Calculated properties

Task: estimate the r2SCAN ΔSCF on r2SCAN+rVV10 geometries result for a surface O atom (bonded to H and 2 Al, and to Al of the adsorbate; donating 2 H bonds to O; 0.1 Å above the adsorbate-free surface's top heavy atom) beside the adsorbed product of the step O-AlMe2* + O3 → O-AlMe(CH2-OOOH)* (earlier: AlMe3 monomer binds at O-H and loses Me as CH4) on hydroxylated α-Al2O3 (0001) facet with bridge-bonded OH at a surface concentration of 15.3/nm² (at a coverage of 0.73/nm²) (remark: its lab check passed, but had no case like this; the product may have lower forms).
Answer: E_B(O 1s) (adsorbate-free surface E_vac = 0, calibrated to one experimental line) 535.94 eV, binding energy offset of the oxygen 1s photoemission peak from the substrate's own peak 1.70 eV, initial-state part of BE(O 1s) − BE(substrate O 1s) 1.21 eV and final-state term of ΔE_B(O 1s) relative to the substrate peak 0.49 eV

Q: What does r2SCAN ΔSCF on r2SCAN+rVV10 geometries give for a surface O atom (bonded to H, and to C of the adsorbate; accepting an H bond from O, donating an H bond to O; 1.3 Å above the adsorbate-free surface's top heavy atom) beside reacted butanal (turned into C4H9O2 (with OH from the slab, on Si)) on α-cristobalite SiO2(101) surface with 4.9 single silanol groups per nm² (at a coverage of 0.61/nm²) (remark: its lab check passed, but had no case like this; other products may be lower)?
A: The E_B(O 1s) (adsorbate-free surface E_vac = 0, calibrated to one experimental line) is 538.49 eV, the binding energy offset of the oxygen 1s photoemission peak from the substrate's own peak is 0.52 eV, the initial-state part of BE(O 1s) − BE(substrate O 1s) is 0.15 eV and the final-state term of ΔE_B(O 1s) relative to the substrate peak is 0.37 eV.

Task: estimate the HSE06 ΔSCF on r2SCAN+rVV10 geometries result for a surface O atom (bonded to H and 2 Ga; 0.4 Å below the adsorbate-free surface's top heavy atom) beside reacted H2S (split into SH (on Zn) and H (on O)) on clean amorphous InGaZnO4 surface (at a coverage of 0.86/nm²) (remark: its lab check passed, but had no case like this; one small patch, and a learned potential made the glass; other products may be lower).
Answer: E_B(O 1s) (adsorbate-free surface E_vac = 0, calibrated to one experimental line) 539.40 eV and binding energy offset of the oxygen 1s photoemission peak from the substrate's own peak 3.36 eV

Q: What does r2SCAN ΔSCF on r2SCAN+rVV10 geometries give for an O atom (bonded to Mo, and to Mg of the surface; O-Mo 1.72 Å, O-surface Mg 2.13 Å) of intact adsorbed MoO2Cl2 on clean MgO(100) slab (at a coverage of 0.71/nm²) (remark: its lab check passed, but had no case like this; a bond of the surface opens; less sure, as electrons probably drifted into a level that the hole pulls down)?
A: The E_B(O 1s) (adsorbate-free surface E_vac = 0, calibrated to one experimental line) is 535.30 eV, the binding energy offset of the oxygen 1s photoemission peak from the substrate's own peak is 1.43 eV and the final-state term of ΔE_B(O 1s) relative to the substrate peak is -1.02 eV.

Q: What does PBEsol ΔSCF on r2SCAN+rVV10 geometries give for an O atom (bonded to Ru, and to 3 W of the surface; one of 3 alike) of intact adsorbed RuO4 on bare W(110) (coverage 0.88 per nm²) (remark: its lab check passed, but had no case like this; partly dissociated, with a bond stretched by over 18%; at best metastable, as a reacted form is lower)?
A: The oxygen 1s electron binding energy below the Fermi level after calibration against a single experimental peak is 531.42 eV.

Q: What does PBEsol ΔSCF on r2SCAN+rVV10 geometries give for a surface O atom (bonded to H and 2 Zn; accepting an H bond from O, donating an H bond to O; 0.3 Å above the adsorbate-free surface's top heavy atom) beside reacted acetic acid (split into C2H3O2 (on Zn) and H (on O)) on hydroxylated wurtzite ZnO(0001), with 5.6 bridging OH per nm² (coverage 0.92 per nm²) (remark: the slab has an unscreened polarization field; the slab's own field lowers the top's lines by roughly 0.2 eV against the substrate's; other products may be lower)?
A: The E_B(O 1s) (adsorbate-free surface E_vac = 0, calibrated to one experimental line) is 534.36 eV and the binding energy offset of the oxygen 1s photoemission peak from the substrate's own peak is 0.83 eV.

Task: estimate the RPBE ΔSCF on r2SCAN+rVV10 geometries result for an O atom (bonded to N, and to Ru of the surface) of intact adsorbed N2O on bare Ru(0001) (coverage 0.99 per nm²) (remark: at best metastable, as a reacted form is lower).
Answer: oxygen 1s electron binding energy below the Fermi level after calibration against a single experimental peak 530.21 eV

Task: estimate the PBEsol ΔSCF on r2SCAN geometries result for an O atom (bonded to 2 Si at 1.64 to 1.66 Å with an angle of 134°; 5.3 Å into the amorphous SiO2 from the electrode's outer plane) in a stack of TaN(001)/a-SiO2/TaN(001) MIM structure with 4.0 added oxygen atoms per nm² (remark: atoms' shifts narrowly missed their lab check; one small model of the interface; the oxide's binding energies are probably too high).
Answer: O 1s CEBE (zero at E_F, scale calibrated to one measured line) 532.46 eV

Q: What does PBEsol ΔSCF on r2SCAN+rVV10 geometries give for an O atom (in C4H12HfO4; bonded to C and Hf, and to Si of the surface) of reacted Hf(OMe)4 (turned into C4H12FHfO4 (with F from the slab, on Si)) on β-Si3N4(0001) with 6.0 F and 6.0 NH per nm² (at a coverage of 0.67/nm²) (remark: its lab check passed, but had no case like this; other products may be lower)?
A: The E_B(O 1s) (adsorbate-free surface E_vac = 0, calibrated to one experimental line) is 538.26 eV.

Task: estimate the r2SCAN ΔSCF on r2SCAN+rVV10 geometries result for a surface O atom (bonded to 2 H and Zr; accepting an H bond from O, donating an H bond to O; 0.6 Å above the adsorbate-free surface's top heavy atom) beside reacted acetylacetone (enol) (split into C5H7O2 (on Zr) and H (on O)) on hydroxylated m-ZrO2(-111) at a bridging OH coverage of 4.5 nm⁻² (at a coverage of 0.75/nm²) (remark: its lab check passed, but had no case like this; other products may be lower).
Answer: E_B(O 1s) (adsorbate-free surface E_vac = 0, calibrated to one experimental line) 538.17 eV, binding energy offset of the oxygen 1s photoemission peak from the substrate's own peak 3.51 eV, initial-state part of BE(O 1s) − BE(substrate O 1s) 1.64 eV and final-state term of ΔE_B(O 1s) relative to the substrate peak 1.87 eV

Task: estimate the RPBE ΔSCF on r2SCAN+rVV10 geometries result for an O atom (bonded to C; one of 4 alike) of intact adsorbed W(CO)6 on bare Cu(111) (coverage 1.14 per nm²) (remark: its lab check passed, but had no case like this; at best metastable, as a reacted form is lower; a charge-transfer final state, so the main line may lie higher).
Answer: oxygen 1s electron binding energy below the Fermi level after calibration against a single experimental peak 532.85 eV

Q: What does HSE06 ΔSCF on r2SCAN+rVV10 geometries give for an O atom (in C5H7O2; bonded to C; accepting 2 H bonds from O) of reacted acetylacetone (enol) (split into C5H7O2 (on Hf) and H (on O)) on hydroxylated m-HfO2(001) at a bridging OH coverage of 7.6 nm⁻² (at a coverage of 0.95/nm²) (remark: its lab check passed, but had no case like this; other products may be lower)?
A: The E_B(O 1s) (adsorbate-free surface E_vac = 0, calibrated to one experimental line) is 536.14 eV and the binding energy offset of the oxygen 1s photoemission peak from the substrate's own peak is 0.83 eV.